Calculated properties

At the HSE06 level, rhombohedral yttrium tungsten oxide (Y6WO12) in R-3, rhombohedral (+3% equibiaxial strain in (11-20)) shows a calculated smallest direct gap of 4.698 eV.
At the HISS level, GaAl3N3P in Amm2 shows an electron effective mass m* of 0.29 mₑ.
At the SOGGA level, tetragonal sodium silver gallium telluride (NaAgGa2Te4) in I-4, tetragonal (remark: doubtful: the cell and its end members may not have kept one structure) shows an energy of mixing ΔE_mix (reference states: AgGaTe2 and NaGaTe2, both in space group I-42d) of 30.99 meV atom⁻¹.
According to r2SCAN, rhombohedral Zr2Pt2GePb in R3m, rhombohedral has a calculated smallest direct gap of 1.449 eV.
According to HSE06, cubic cesium sodium cadmium fluoride (Cs2NaCdF6) in Fm-3m, cubic has a cell volume per atom of 18.3 Å³ per atom.
At the PET-OMAD-S (machine-learned potential) level, tetragonal CdIn2GeAs4 in I-42m, tetragonal (remark: without LO-TO splitting) shows an ω_max(Γ) of 248 cm⁻¹.
At the r2SCAN level, Sn3GeS8 in P1 shows a crystallographic density Dx of 3.468 g/cm3, an average nearest-neighbor distance of 2.328 Å, a cell parameter a of 6.227 Å, a b-axis length of 6.371 Å, a cell parameter along the c axis of 8.271 Å and an average distance from Sn to its 4 nearest neighbors of 2.413 Å.
According to SevenNet-0 (machine-learned potential), kusachiite (copper bismuthate) (remark: not the ground state) has a frequency of the lowest Γ-point optical mode (negative values denote imaginary frequencies) of 39.74 cm⁻¹.